| Crystal | Space group | Case | Method | Remark | Highest power factor over relaxation time (300 K) [×10¹⁰ W/(m K² s)] | Highest power factor over relaxation time (600 K) [×10¹⁰ W/(m K² s)] | Highest power factor over relaxation time (900 K) [×10¹⁰ W/(m K² s)] |
|---|---|---|---|---|---|---|---|
| Pb<sub>7</sub>SnTe<sub>8</sub> | Fm-3m, No. 225 | n-type carriers | HSE06 + SOC | - | 5.7 | 23 | 53 |
| VSbO<sub>2</sub>F<sub>6</sub> | P-1, No. 2 | holes in the valence band | HSE06 + SOC | The holes are so heavy that they may hop rather than move in bands, which the calculation assumes | 5.7 | 3.8 | 3.1 |